Computed values

r2SCAN+rVV10 predicts that Pna21 ZnGeN2(010) on Fm-3m HfO2(110) has a separation work of 1.78 J m⁻², a minimum interfacial distance of 1.73 Å and a potential step due to the interface dipole of 1.92 eV. r2SCAN+rVV10 predicts that δ-UO₃(100) covered by fcc Pt(100) (remark: this method failed a lab check: work of separation) has a separation work of 1.28 J m⁻². r2SCAN+rVV10 gives rock-salt LiF(100) covered by cubic MgSe(100) a separation work of 0.389 J m⁻², a minimum interfacial distance of 2.21 Å and a potential step due to the interface dipole of 2.02 eV. r2SCAN+rVV10 gives L10 MnPt(001) covered by tetragonal SrNb₄O₆(001) a separation work of 1.87 J m⁻², a minimum interfacial distance of 2.14 Å and a contact potential of -1.71 eV. r2SCAN+rVV10 gives orthorhombic SrCO₃(101) covered by cubic Ar(100) a separation work of 0.126 J m⁻², a minimum interfacial distance of 3.37 Å and a potential step due to the interface dipole of -0.143 eV. r2SCAN+rVV10 gives 4H SiC(101̄0) covered by cubic ZnGa₂O₄(111) a separation work of 3.29 J m⁻², a minimum interfacial distance of 1.71 Å and a potential step due to the interface dipole of -3.51 eV. r2SCAN+rVV10 gives Fm-3m SrF2(110) on P-4m2 InGaAs2(100) [zincblende (110)] a separation work of 0.687 J m⁻², a minimum interfacial distance of 2.27 Å and a potential step due to the interface dipole of -1.93 eV. r2SCAN+rVV10 gives F-43m CdS(111)A on P63/mmc InSe(0001) a separation work of 0.369 J m⁻², a minimum interfacial distance of 3.06 Å and a potential step due to the interface dipole of 0.421 eV.